Simulation summary

PBEsol predicts that the TaSn<sub>2</sub>(0001) surface (space group #181) (film 7.4 angstroms in thickness) has a surface energy of 1.46 J/m2. PET-OMat-S+D3(BJ) (machine-learned potential) gives the Ca<sub>2</sub>MgSe<sub>3</sub>(100) surface (space group #71) (film 6.1 angstroms in thickness) a surface energy of 1.11 J/m2. optB86b-vdW gives the Ni<sub>3</sub>Sn<sub>4</sub>(10-11) surface (space group #166) (film 10.5 angstroms in thickness) (remark: doubtful: it includes the strain energy of another functional's geometry) a surface energy of 1.13 J/m2. HSE06 predicts that the MgLa<sub>2</sub>Co<sub>2</sub>(010) surface (space group #71) (film 8.6 angstroms in thickness) (remark: doubtful: it includes the strain energy of another functional's geometry) has a surface energy of 0.92 J/m2. HSE06 predicts that the beta-AgAlO<sub>2</sub>(100) surface (film 5.3 angstroms in thickness) has a surface energy of 0.61 J/m2. MACE-MPA-0 (machine-learned potential) gives the Sr<sub>5</sub>AgO<sub>6</sub>(010) surface (space group #12) (film 15.8 angstroms in thickness) a surface energy of 1.08 J/m2. r2SCAN gives the CsRbBr<sub>2</sub>F<sub>2</sub>(100) surface (space group #107) (film 8.3 angstroms in thickness) a surface energy of 0.26 J/m2. LDA predicts that the Ir<sub>8</sub>Co(100) surface (space group #139) (film 8.0 angstroms in thickness) (remark: doubtful: it includes the strain energy of another functional's geometry) has a surface energy of 3.90 J/m2. r2SCAN+D3(BJ) gives the Ga<sub>5</sub>PAs<sub>3</sub>Sb(010) surface (space group #44) (film 4.0 angstroms in thickness) (remark: doubtful: it includes the strain energy of another functional's geometry) a surface energy of 0.68 J/m2. SevenNet-0 (machine-learned potential) predicts that the Ti<sub>4</sub>MoNi(110) surface (space group #123) (film 6.6 angstroms in thickness) has a surface energy of 2.09 J/m2. r2SCAN gives the Nb<sub>2</sub>VWC<sub>3</sub>(11-20) surface (space group #160) (film 7.7 angstroms in thickness) a surface energy of 2.99 J/m2. r2SCAN+SOC gives the Ba<sub>2</sub>ZnIn(110) surface (space group #225) (film 8.7 angstroms in thickness) a surface energy of 0.48 J/m2.